## cubic IrNb3 (Pm-3n), relaxed using the r2SCAN functional
r²SCAN results
mean Fermi velocity: 4.88 ×10⁵ m/s

## cubic AgAlLi2 (F-43m), relaxed using the r2SCAN functional
r²SCAN+SOC results
mean Fermi velocity: 11.0 ×10⁵ m/s

## C14 Be2Mo (P6_3/mmc), relaxed using the r2SCAN functional
GGA-PBEsol results
mean Fermi velocity: 4.43 ×10⁵ m/s

## ψ-Au3In2, relaxed using the r2SCAN functional
LAK results
remark: the lattice has imaginary phonons at 295 K in one or more functionals
mean Fermi velocity: 12.3 ×10⁵ m/s